Simulation summary

Compound, Theory, Remark, Result
RuSn/amorphous ZrO2 interface, r2SCAN with HSE06 band edges, a learned potential made the glass; doubtful, E_F − E_v at the interface 3.53 eV
P6/mmm YB2(11-20) on C2/m Al2O3(100), r2SCAN+rVV10 with HSE06 band edges, this method failed a lab check: a barrier's change between two metals on one substrate, E_c − E_F at the interface 1.92 eV; E_F − E_v at the interface 4.71 eV